Calculated properties

Calculations on MgPb₃S₃Se (R3m) with r2SCAN yield a volume of 25.0 Å³/atom.
Calculations on MoTiN₂ (I4₁/amd) (lattice fixed to that of TiNbN₂) with HSE06 yield a calculated band gap Eg of 0.00 eV.
Calculations on Zr₂BC (Amm2) with HSE06 yield a formation enthalpy of -0.56 eV per atom.
Calculations on Tl2SnTe (I-42d) with GAM yield a volume of 45.4 Å³/atom.
Calculations on Al₃InN₂Sb₂ (R3m) with HSE06 yield a D(E) averaged from about 0.2 eV below to about 0.2 eV above EF of 0.108 states/eV per atom, an elastic constant C11 of 16.62 GPa, an elastic constant C12 of 146.1 GPa, an elastic constant C13 of 52.53 GPa, an elastic constant C33 of 173.0 GPa and an elastic constant C44 of 20.39 GPa.
With LDA, we obtain for AlCoPtTa (P4mm) a formation enthalpy of -0.68 eV per atom.
Calculations on Zn₃Hg₂Cd₃S₈ (P3m1) ((0001) biaxial strain, ε = -1%) with PBEsol yield a calculated smallest valence-to-conduction band gap at the same k-point of 0.530 eV.
Calculations on ZrTi2Mo (P4/mmm) with LAK yield a D(E) averaged from about 0.2 eV below to about 0.2 eV above EF of 1.537 states/eV per atom and a Fermi-surface average of vF of 2.649 10⁵ m/s.
With PET-OMat-S (machine-learned potential), we obtain for Ga₃In₄P₃As₄ (R3m) (under uniaxial strain of +3% in the [0001] direction) a lowest ω_opt(Γ) (< 0 if imaginary) of 29.30 cm⁻¹.
With GLLB-SC, we obtain for B₂NP (I-42d) (remark: doubtful) an electron effective mass m* of 0.38 mₑ.
With HSE03, we obtain for MnZn2CoSe4 (P-42m) a net magnetization of 1.00 μ_B/atom.
With PBEsol, we obtain for PbGe₃Si (Imm2) a lowest ω_opt(Γ) (< 0 if imaginary) of 29.10 cm⁻¹.
With PBEsol, we obtain for SnPb₃STe₃ (R3m) a volume of 30.7 Å³/atom.
With LDA, we obtain for Ag₅Pt (P4/mmm) (remark: doubtful: it includes the strain energy of another functional's geometry) a formation enthalpy of 0.04 eV per atom.
Calculations on HgMg₃Te₄ (P-43m) (external pressure of 8 GPa) with PBEsol+D3 yield a volume of 28.9 Å³/atom.
With PBEsol, we obtain for GePb3 (I-42d) a calculated band gap Eg of 0.00 eV.